Computed values

1. alumotantite (AlTaO4): DFT-PBEsol energy of formation -3.0 eV/atom
2. hcp Cd (P63/mmc), (0001) surface, 15.9 Å film: DFT-PBEsol mean distance to the nearest neighbour 2.992 Å, distance between the film's outermost nuclei 13.27 Å, shortest distance between two atoms 2.992 Å
3. zinc-blende AlP, (110) surface, t_film = 7.7 Å: DFT-PBE electron affinity 4.4 eV
4. Sc2InN3 (I4/mmm, No. 139), silicon substituting for nitrogen (Si_N) (next to 4 In and 2 Sc), 1 out of 15: DFT-PBEsol largest spin moment on one atom 0.201 μB
5. ScTeCl, silicon substituting for scandium (Si_Sc) in a sheet, doped with 8.33% silicon, biaxially strained in-plane by +1%: DFT-PBE (remark: doubtful) ionization energy 4.8 eV
6. CoTi, (110) film, approximately 12 Å thick: DFT-PBEsol lattice constant a 2.937 Å, lattice constant b 4.153 Å, mean distance to the nearest neighbour 2.472 Å, height between the outermost atoms 10.43 Å
7. MgAl2Si2 (P-3m1), (11-20) surface, 6.1 Å film: DFT-PBEsol work function 4.7 eV
8. AlB2N3 (Imm2, No. 44), sulfur substituting for nitrogen (S_N) (4-fold site), 1 out of 15: DFT-PBE lattice constant a 2.759 Å, lattice constant b 8.439 Å, lattice constant c 3.971 Å, mean distance from the doped site to its 2 nearest neighbours 1.879 Å, change in volume per atom 4.622 %
9. LiAg2Cd (Fm-3m), (110) surface, 7.0 Å film: r2SCAN+D3(BJ) (remark: doubtful: it includes the strain energy of another functional's geometry) surface energy 1.0 J/m2
10. Bi2S3 (R-3m, No. 166), sheet, 1L: PBE+D3(BJ) mean distance to the nearest neighbour 2.777 Å, height between the outermost atoms 6.645 Å, lattice constant a 3.996 Å
11. Ca4SeS3 (Pm-3m, No. 221): PET-MAD-S 1.6+D3(BJ) (machine-learned potential) shear modulus (Hill average) 40.08 GPa, Young's modulus (Hill average) 97.66 GPa, energy of mixing from CaS and CaSe in the Fm-3m structure 11.11 meV/atom, Poisson's ratio (Hill average) 0.218, longitudinal speed of sound in a polycrystal 6.128 km/s, transverse speed of sound in a polycrystal 3.678 km/s
12. Cd4SSe2Te (P3m1, No. 156): DFT-PBEsol calculated gap between filled and empty levels 0.000 eV
13. Zn2SSe (R3m, No. 160): DFT-HSE06 calculated band gap 2.7 eV
14. NbWO4 (Cmmm, No. 65), (010) surface, t_film = 7.1 Å: DFT-PBE calculated band gap 0.0 eV
15. AgAlTe2 (R-3m, No. 166), antimony substituting for tellurium (Sb_Te), 1 out of 14: PBEsol+D3(BJ) density of states within about 0.4 eV of the Fermi level 0.376 states/eV per atom
16. Li2Pt3B (P4332, No. 212), (001) surface, t_film = 6.8 Å: BLYP (remark: doubtful: it includes the strain energy of another functional's geometry) surface energy 1.1 J/m2
17. NaLuS2 (R-3m, No. 166), (11-20) surface, t_film = 7.7 Å: DFT-PBEsol ionization energy 5.1 eV
18. Ga2SbBi (R3m, No. 160), (11-20) surface, t_film = 4.5 Å: DFT-r2SCAN electron affinity 3.8 eV
19. TaNbV2Se10 (Cm, No. 8): DFT-PBE (remark: doubtful: the gap is so narrow that the bands may be inverted) mean electron mass 1.60 m_e
20. zinc-blende GaSb (F-43m, No. 216), aluminum substituting for gallium (Al_Ga), 1 out of 27: DFT-PBE lattice constant a 6.219 Å, mean distance from the doped site to its 4 nearest neighbours 2.696 Å, change in volume per atom 0.028 %
21. InAlO3 (R3c), (11-20) surface, 7.8 Å film: DFT-PBE calculated band gap 1.7 eV
22. BaSrTiHfO6 (I-4): DFT-PBEsol energy of formation -3.4 eV/atom
23. YSc3InN5 (Imm2), (010) surface, 9.2 Å film: DFT-r2SCAN calculated smallest direct gap 1.183 eV
24. hcp Mg (P63/mmc, No. 194), (0001) surface, t_film = 12.8 Å: rSCAN (remark: doubtful: it includes the strain energy of another functional's geometry) surface energy 0.5 J/m2; vs measured: Mg (P63/mmc): mean surface energy 0.79 J/m²
25. CdCl2, neutral Cl vacancy in a sheet, 36-atom cell: DFT (LDA) (remark: doubtful: a missing or small moment may come from starting with too little spin, or none) work function 5.2 eV
26. In2GaAs3 (Cc, No. 9), (010) surface, t_film = 6.3 Å: vdW-DF-C09 ionization energy 5.0 eV
27. Sn2Si3C4Ge (Cm, No. 8): DFT-r2SCAN density of states within about 0.4 eV of the Fermi level 0.089 states/eV per atom
28. LiCrO2 (C2/m, No. 12), neutral oxygen monovacancy (V_O), periodic cell with 32 atoms: DFT-PBE net spin moment of the cell 0.001 μB, largest spin moment on one atom 2.827 μB
29. Hf2Sn6PS15 (Cm, No. 8), pair in the far arrangement: DFT-PBE calculated gap between filled and empty levels 0.166 eV
30. CsICl2 (R-3m, No. 166), (11-20) surface, t_film = 9.0 Å: PBE+D3(BJ) ionization energy 5.6 eV
31. MnP-type PdSi: DFT-PBEsol energy of formation -0.6 eV/atom; vs measured: formation enthalpy -57.8 kJ/mol
32. LiH2OBr (Cmcm, No. 63), selenium substituting for bromine (Se_Br), 1 out of 8: PBE+D3(BJ) net spin moment of the cell 1 μB, largest spin moment on one atom 0.457 μB